Computed values

Sr3Rh4Sb4 (I-43m, #217); r2SCAN meta-GGA; interband ε2 at 3 eV 10; interband ε2 at 5 eV 6.6
Zr4In2BN (P-3m1); r2SCAN meta-GGA; interband ε2 at 0.5 eV 37; interband ε2 at 0.75 eV 28; interband ε2 at 1 eV 28; interband ε2 at 1.25 eV 30; interband ε2 at 1.5 eV 24; interband ε2 at 2 eV 21